1. Pt3SSe3Te2 [Cm]: r2SCAN density of electronic states g(E) within roughly 0.2 eV on either side of the Fermi level 0.278 states/eV per atom